{"formula": "GaSc3N4", "sg": "Pmm2", "case": "point defect Cd_Ga, 1 in 4", "xc": "SevenNet-0 (machine-learned potential)", "substitution energy [eV]": 1.62}
{"formula": "trigonal Cs3Sb2Br9", "sg": "P-3m1", "case": "point defect Sn_Sb, 1 in 4", "xc": "PBE+D3(BJ)", "remark": "doubtful: it includes the strain energy of another functional's geometry", "substitution energy [eV]": -0.16}
{"formula": "Hf2Ti2C3N", "sg": "R-3m", "case": "point defect Mn_Ti, 1 in 8", "xc": "PBE", "substitution energy [eV]": 2.82}
{"formula": "zinc-blende GaAs", "case": "point defect Sn_As, 1 in 16", "xc": "PBEsol", "remark": "doubtful", "substitution energy [eV]": 1.38}
{"formula": "alpha-Ga2O3", "sg": "R-3c", "case": "Sn substituting for Ga, 1 in 16", "xc": "PBE", "remark": "doubtful: it includes the strain energy of another functional's geometry", "substitution energy [eV]": 2.27}
{"formula": "Li2SnWO6", "sg": "R3", "case": "point defect Hg_Li (site 1 of 2), 1 in 8", "xc": "PBEsol", "substitution energy [eV]": 5.29}
{"formula": "TaIrO4", "sg": "Pmn21", "case": "point defect La_Ta, 1 in 4", "xc": "PBEsol", "substitution energy [eV]": -1.78}
{"formula": "TaMoS2Se2", "sg": "P-6m2", "case": "point defect Bi_Ta, 1 in 4", "xc": "r2SCAN+D3(BJ)", "substitution energy [eV]": 4.89}